Calculated properties

[r2SCAN ΔSCF on r2SCAN+rVV10 geometries] bare Si(100), with buckled dimers (p(2×2)), O atom (bonded to H and O) of intact adsorbed H2O2, coverage 0.85 per nm² (remark: at best metastable, as a reacted form is lower; less sure, as electrons probably drifted into a level that the hole pulls down): core-level O 1s binding energy (from the vacuum level of the adsorbate-free surface, calibrated to one measured line) = 537.44 eV
[PBEsol ΔSCF on r2SCAN+rVV10 geometries] bare TiN(100), O atom (bonded to H and C, and to Ti of the surface; donating an H bond to N) of intact adsorbed EtOH, coverage 0.86 per nm² (remark: its lab check passed, but had no case like this; the hole is probably overscreened in this small cell): core-level O 1s binding energy (from the Fermi level, calibrated to one measured line) = 534.12 eV
[RPBE ΔSCF on r2SCAN+rVV10 geometries] bare Mo(110), O atom (bonded to 3 Mo of the surface) of reacted MeSO3H (split into CH3OS (on Mo), O (on Mo) and OH (on Mo)), coverage 0.89 per nm² (remark: its lab check passed, but had no case like this; other products may be lower): core-level O 1s binding energy (from the Fermi level, calibrated to one measured line) = 530.21 eV
[PBEsol ΔSCF on HSE06 geometries] HfO₂/SiO₂/Si₀.₇₅Ge₀.₂₅(001) (channel strained to Si), mean line of the regular O atoms inside the amorphous HfO2 in a stack (remark: one small model of the interface; the alloy is an ordered stand-in; includes this model's interface dipole): core-level O 1s binding energy (from the valence band maximum of Si0.75Ge0.25, calibrated to one measured line) = 531.36 eV
[r2SCAN ΔSCF on HSE06 geometries] β-Ga₂O₃(2̄01) capped with amorphous SiO₂, mean line of the regular O atoms inside the β-Ga2O3 in a stack (remark: one small model of the interface): core-level O 1s binding energy (from the valence band maximum of β-Ga2O3, calibrated to one measured line) = 528.67 eV
[HSE06 ΔSCF on r2SCAN+rVV10 geometries] (010) β-Ga₂O₃ hydroxylated to 5.8 bridging and 5.8 terminal OH/nm², surface O atom (bonded to H and Ga; accepting 2 H bonds from O; 0.6 Å below the surface's top heavy atom; one of 2 alike) (remark: its lab check passed, but had no case like this): core-level O 1s binding energy (from the vacuum level, calibrated to one measured line) = 536.89 eV, core-level O 1s binding-energy shift (relative to the substrate's own line) = 1.13 eV
[PBEsol ΔSCF on r2SCAN+rVV10 geometries] surface-hydroxylated m-HfO₂(1̄11) (2.3 OH_t and 2.3 OH_br per nm²), surface O atom (bonded to H and Hf, and to Hf of the adsorbate; donating an H bond to I; 0.1 Å above the adsorbate-free surface's top heavy atom) beside the adsorbed product of the step O-H* + HfI4 → O-HfI3* + HI, 0.76 nm⁻² coverage (remark: its lab check passed, but had no case like this; the product may have lower forms): core-level O 1s binding energy (from the vacuum level of the adsorbate-free surface, calibrated to one measured line) = 536.71 eV, core-level O 1s binding-energy shift (relative to the substrate's own line) = 1.37 eV
[PBEsol ΔSCF on r2SCAN+rVV10 geometries] bare Ru(0001) slab, O atom (in C2H3O; bonded to C, and to Ru of the surface) of reacted MeCHO (split into C2H3O (on Ru) and H (on Ru)), 0.99 nm⁻² coverage (remark: other products may be lower): core-level O 1s binding energy (from the Fermi level, calibrated to one measured line) = 531.02 eV
[r2SCAN ΔSCF on r2SCAN+rVV10 geometries] α-cristobalite SiO₂(101) slab with single (Q3) silanols at a coverage of 4.9 nm⁻², surface O atom (bonded to Si, and to Si of the adsorbate; 0.4 Å below the adsorbate-free surface's top heavy atom) beside the adsorbed product of the step O-H* + SiPh(OMe)3 → O-SiPh(OMe)2* + MeOH, 0.61 nm⁻² coverage (remark: its lab check passed, but had no case like this; the product may have lower forms): core-level O 1s binding energy (from the vacuum level of the adsorbate-free surface, calibrated to one measured line) = 537.98 eV, core-level O 1s binding-energy shift (relative to the substrate's own line) = 0.01 eV, initial-state part of the O 1s shift (relative to the substrate's own line) = 0.13 eV, final-state (screening) part of the O 1s shift (relative to the substrate's own line) = -0.12 eV
[HSE06 ΔSCF on r2SCAN+rVV10 geometries] (0001)-oriented α-Al₂O₃ with its surface hydroxylated to 15.3 bridging OH per nm², O atom (in C2H6AlO3; bonded to C and O; accepting an H bond from O) of the adsorbed product of the step O-AlMe2* + O3 → O-AlMe(OOOMe)* (earlier: AlMe3 monomer binds at O-H and loses Me as CH4), 0.73 nm⁻² coverage (remark: its lab check passed, but had no case like this; the product may have lower forms; less sure, as electrons probably drifted into a level that the hole pulls down): core-level O 1s binding energy (from the vacuum level of the adsorbate-free surface, calibrated to one measured line) = 537.67 eV, core-level O 1s binding-energy shift (relative to the substrate's own line) = 3.51 eV
[PBEsol ΔSCF on r2SCAN+rVV10 geometries] bare TiO₂ anatase (101) surface, surface O atom (bonded to 2 Ti, and to Si of the adsorbate; level with the adsorbate-free surface's top heavy atom) beside reacted SiMe3Cl (split into C3H9Si (on O) and Cl (on Ti)), 0.86 nm⁻² coverage (remark: its lab check passed, but had no case like this; other products may be lower): core-level O 1s binding energy (from the vacuum level of the adsorbate-free surface, calibrated to one measured line) = 536.73 eV, core-level O 1s binding-energy shift (relative to the substrate's own line) = 1.06 eV
[PBEsol ΔSCF on r2SCAN+rVV10 geometries] amorphous InGaZnO₄ surface with OH at an areal density of 6.9 nm⁻², surface O atom (bonded to Zn and Ga, and to Mo of the adsorbate; 0.6 Å below the adsorbate-free surface's top heavy atom) beside reacted MoO2Cl2 (split into ClMoO2 (on O) and Cl (on Ga)), 0.86 nm⁻² coverage (remark: its lab check passed, but had no case like this; one small patch, and a learned potential made the glass; the surface is metastable, as it has a lower form; other products may be lower): core-level O 1s binding energy (from the vacuum level of the adsorbate-free surface, calibrated to one measured line) = 536.37 eV, core-level O 1s binding-energy shift (relative to the substrate's own line) = 1.72 eV
[PBEsol ΔSCF on r2SCAN+rVV10 geometries] hydroxylated monoclinic ZrO2(-111), with 4.5 bridging OH per nm², O atom (in C6H18N3O3Zr; bonded to C and O) of the adsorbed product of the step O-Zr(NMe2)3* + O3 → O-Zr(NMe2)2(NMeCH2-OOOH)* (earlier: Zr(NMe2)4 binds at O-H and loses NMe2 as HNMe2), coverage 0.75 per nm² (remark: its lab check passed, but had no case like this; the product may have lower forms; less sure, as electrons probably drifted into a level that the hole pulls down): core-level O 1s binding energy (from the vacuum level of the adsorbate-free surface, calibrated to one measured line) = 538.27 eV, core-level O 1s binding-energy shift (relative to the substrate's own line) = 3.44 eV
[LAK ΔSCF on r2SCAN geometries] m-phase HfO₂(010) film between TiN(001) contacts with 3.7 added oxygen atoms per square nanometer, O atom (bonded to 1 Ti at 1.95 Å and 2 Hf at 2.12 to 2.21 Å; 3.1 Å from the defect's centre; 2.1 Å into the monoclinic HfO2(010) from the electrode's outer plane) at C on N's site (in the electrode's outer plane) in a stack (remark: atoms' shifts narrowly missed their lab check; one small model of the interface; the oxide's binding energies are probably too high): core-level O 1s binding energy (from the Fermi level, calibrated to one measured line) = 530.33 eV
[PBEsol ΔSCF on r2SCAN+rVV10 geometries] Si₀.₅Ge₀.₅(100) with Si–OH and Ge–H on every dimer, alternating sides along the dimer row, O atom (in ClMoO2; bonded to Mo; accepting an H bond from O; one of 2 alike) of the adsorbed product of the step O-H* + MoO2Cl2 → O-MoO2Cl* + HCl, 0.82 nm⁻² coverage (remark: its lab check passed, but had no case like this; one random arrangement of the alloy; the product may have lower forms; less sure, as electrons probably drifted into a level that the hole pulls down): core-level O 1s binding energy (from the vacuum level of the adsorbate-free surface, calibrated to one measured line) = 535.59 eV
[r2SCAN ΔSCF] a-ZrO₂ between two TiN(001) contacts (5.2 extra O/nm²), added O atom (bonded to 2 Ti at 1.86 to 2.08 Å and 1 Zr at 1.99 Å; 1.7 Å into the amorphous ZrO2 from the electrode's outer plane) at interstitial O (1.7 Å into the amorphous ZrO2 from the electrode's outer plane) in a stack (remark: atoms' shifts narrowly missed their lab check; one small model of the interface; includes a wider rearrangement of the stack; atoms move off their sites; the oxide's binding energies are probably too high): core-level O 1s binding energy (from the Fermi level, calibrated to one measured line) = 529.60 eV
[PBEsol ΔSCF on r2SCAN+rVV10 geometries] (0001)-oriented wurtzite-phase ZnO, surface-hydroxylated to 5.6 bridging OH groups/nm², surface O atom (bonded to H and Zn, and to Ga of the adsorbate; donating an H bond to O; 0.5 Å above the adsorbate-free surface's top heavy atom) beside the adsorbed product of the step O-H* + GaEt3 → O-GaEt2* + C2H6, 0.92 nm⁻² coverage (remark: its lab check passed, but had no case like this; the slab has an unscreened polarization field; the slab's own field lowers the top's lines by roughly 0.2 eV against the substrate's; the product may have lower forms): core-level O 1s binding energy (from the vacuum level of the adsorbate-free surface, calibrated to one measured line) = 534.43 eV, core-level O 1s binding-energy shift (relative to the substrate's own line) = 0.91 eV
[LAK ΔSCF on r2SCAN geometries] slab of orthorhombic Hf₀.₅Zr₀.₅O₂ between the (001) faces of two tungsten electrodes, with a further 6.0 O atoms per square nanometre, O atom (bonded to 1 W at 1.85 Å and 1 Hf at 1.95 Å with an angle of 127°; 2.7 Å from the defect's centre; 1.5 Å into the orthorhombic Hf0.5Zr0.5O2 from the electrode's outer plane that the polarization points away from) at F on O's site (1.9 Å into the orthorhombic Hf0.5Zr0.5O2 from the electrode's outer plane that the polarization points away from) in a stack (remark: atoms' shifts narrowly missed their lab check; one small model of the interface; the stack has a lower, rebuilt form; the oxide's binding energies are probably too high): core-level O 1s binding energy (from the Fermi level, calibrated to one measured line) = 530.28 eV
[HSE06 ΔSCF on r2SCAN+rVV10 geometries] gaseous nitrosyl fluoride (FNO), O atom (bonded to N), free molecule: core-level O 1s binding energy (from the vacuum level, calibrated to one measured line) = 543.88 eV, core-level O 1s binding-energy shift (relative to O bonded to 2 H in gaseous H2O) = 3.98 eV
[r2SCAN ΔSCF on r2SCAN+rVV10 geometries] (101̄0)-oriented GaN whose outermost Ga atoms each carry one NH₂ and whose outermost N atoms each carry one H, O atom (in ClMoO2; bonded to Mo; accepting an H bond from N) of the adsorbed product of the step N-H* + MoO2Cl2 → N-MoO2Cl* + HCl, 1.01 nm⁻² coverage (remark: its lab check passed, but had no case like this; the product may have lower forms): core-level O 1s binding energy (from the vacuum level of the adsorbate-free surface, calibrated to one measured line) = 534.27 eV
[RPBE ΔSCF on r2SCAN+rVV10 geometries] bare Co(0001) slab, O atom (bonded to 3 Co of the surface; one of 3 alike) of reacted O3 (split into 3 × O (on Co)), 1.19 nm⁻² coverage (remark: other products may be lower): core-level O 1s binding energy (from the Fermi level, calibrated to one measured line) = 529.50 eV
[LAK ΔSCF on r2SCAN geometries] amorphous Al2O3 between TiN(001) electrodes with 5.2 more O per nm², added O atom (bonded to 4 Ti at 1.90 to 1.91 Å; 3.2 Å into the electrode from the electrode's outer plane) at interstitial O (3.2 Å into the electrode from the electrode's outer plane) in a stack (remark: atoms' shifts narrowly missed their lab check; one small model of the interface; the stack has a lower, rebuilt form): core-level O 1s binding energy (from the Fermi level, calibrated to one measured line) = 530.27 eV
[r2SCAN ΔSCF on r2SCAN+rVV10 geometries] bare Cu(111) slab, O atom (in C8H8O2Ru; bonded to C; one of 2 alike) of reacted tricarbonyl(1,3-cyclohexadiene)ruthenium (split into C8H8O2Ru (on Cu) and CO (on Cu)), 1.14 nm⁻² coverage (remark: its lab check passed, but had no case like this; other products may be lower): core-level O 1s binding energy (from the Fermi level, calibrated to one measured line) = 532.03 eV
[r2SCAN ΔSCF on HSE06 geometries] amorphous SiO₂ on an amorphous InGaZnO₄ substrate, mean line of the regular O atoms inside the amorphous InGaZnO4 in a stack (remark: one small model of the interface): core-level O 1s binding energy (from the valence band maximum of amorphous InGaZnO4, calibrated to one measured line) = 528.65 eV